low-density amorphous structure of InGaZnO₄ at 5.24 grams per cubic centimetre, O atom (bonded to 2 Ga and 2 Zn; 3.57 Å from the defect) at interstitial H (charge +1; as a hydroxyl; nearest metals Zn at 2.4 Å, Zn at 2.5 Å, In at 2.7 Å, Ga at 3.5 Å and In at 3.6 Å); r2SCAN (remark: such values missed their lab check; a learned potential made the glass); quadrupole coupling C_Q of ¹⁷O: 2.03 MHz; field-gradient asymmetry η: 0.60